When LuCo3B2 (P6/mmm, No. 191) is calculated with optB88-vdW, the heat of formation is -0.5 eV per atom.